Calculations on the vacancy-vacancy pair (V(O)–V(O)) in quartz-type germania (charge -1, spin 1/2, about C2 symmetry, nucleus: Ge with 3 O at 1.80 to 1.82 Å, 2.74 Å from the atom with the most spin, mean of 2 alike) with PBEsol on HSE06 geometries yield an e²qQ/h of ⁷³Ge of 39.5 MHz and an integrated spin magnetization in the atom's Voronoi volume of 0.162 electrons. Calculations on the germanium-oxygen pair (Ge(Si)–O(N)) in β-silicon nitride (charge 0, spin 1/2, on the N site with 3 Si at a mean 1.73 Å, about Cs symmetry, nucleus: Ge with 3 N at 1.84 to 1.86 Å, part of the defect and with the most spin) with PBEsol on HSE06 geometries (remark: this charge is never the stable one) yield an e²qQ/h of ⁷³Ge of 4.46 MHz and an integrated spin magnetization in the atom's Voronoi volume of 0.483 electrons. With r2SCAN on HSE06 geometries, we obtain for the germanium-vacancy pair (Ge(Ga)–V(Ga)) in monoclinic gallium(III) oxide (charge -1, spin 1/2, on the Ga site with 4 O at a mean 1.84 Å and the Ga site with 4 O at a mean 1.84 Å, about Cs symmetry, nucleus: Ge with 6 O at 1.84 to 1.95 Å, part of the defect, 3.82 Å from the atom with the most spin) (remark: this charge is never the stable one) an e²qQ/h of ⁷³Ge of 39.8 MHz and an integrated spin magnetization in the atom's Voronoi volume of -0.001 electrons. With PBEsol on HSE06 geometries, we obtain for the germanium-hydrogen pair (Ge(Al)–H(i)) in α-aluminum oxide (charge -1, spin 1/2, about C3 symmetry, nucleus: Ge with 1 H at 1.48 Å and 3 O at 1.95 Å, part of the defect and with the most spin) an e²qQ/h of ⁷³Ge of 110 MHz and an integrated spin magnetization in the atom's Voronoi volume of 0.428 electrons. Calculations on a germanium dopant on a hafnium site (Ge(Hf)) in HZO (Pc) (polar orthorhombic phase, Hf and Zr in alternate (001) planes, charge -1, spin 1/2, about C1 symmetry, nucleus: Ge with 3 O at 1.85 to 1.93 Å, part of the defect and with the most spin) with DFT-HSE06 (remark: this charge is never the stable one; the sign means little, as η is near 1) yield an e²qQ/h of ⁷³Ge of -28.8 MHz and a quadrupolar asymmetry parameter ηQ of 0.99. With DD-PBE0 on HSE06 geometries, we obtain for a germanium dopant on a nitrogen site (Ge(N)) in 2H-aluminum nitride (charge 0, spin 1/2, about C1 symmetry, nucleus: Ge with 4 Al at 2.24 to 2.28 Å, part of the defect and with the most spin) an e²qQ/h of ⁷³Ge of -134 MHz and an integrated spin magnetization in the atom's Voronoi volume of 0.454 electrons. With PBEsol on HSE06 geometries, we obtain for the germanium-oxygen pair (Ge(Si)–O(i)) in low quartz (silicon dioxide) (charge +2, spin 1, about C1 symmetry, nucleus: Ge with 4 O at 1.69 to 1.91 Å, part of the defect, 3.3 Å from the atom with the most spin) an e²qQ/h of ⁷³Ge of -56.7 MHz and an integrated spin magnetization in the atom's Voronoi volume of 0.000 electrons. Calculations on a germanium dopant on a titanium site (Ge(Ti)) in anatase titania (charge +1, spin 1/2, about Cs symmetry, nucleus: Ge with 6 O at 1.83 to 1.97 Å, part of the defect, 1.97 Å from the atom with the most spin) with PBEsol on HSE06 geometries yield an e²qQ/h of ⁷³Ge of 11.7 MHz and an integrated spin magnetization in the atom's Voronoi volume of -0.007 electrons. Calculations on a germanium dopant on a zirconium site (Ge(Zr)) in monoclinic zirconium dioxide (P2_1/c) (charge -1, spin 1/2, about C1 symmetry, nucleus: Ge with 3 O at 1.84 to 1.87 Å, part of the defect and with the most spin) with DFT-HSE06 (remark: this charge is never the stable one) yield an e²qQ/h of ⁷³Ge of 31.4 MHz, a quadrupolar asymmetry parameter ηQ of 0.53, an integrated spin magnetization in the atom's Voronoi volume of 0.491 electrons, a s-orbital spin population in the atom's PAW sphere of 0.298 electrons, an atomic p spin population ρp (PAW sphere) of 0.142 electrons and a Nd↑ − Nd↓ in the atom's PAW sphere of -0.001 electrons.